First-principles data

With DFT-r2SCAN, we obtain for Mo$_{2}$N$_{3}$ (C2/m) a density of 7.79 g/cm³, a cohesive energy of 5.63 eV/atom and a states at Fermi level of 0.04 per eV per atom.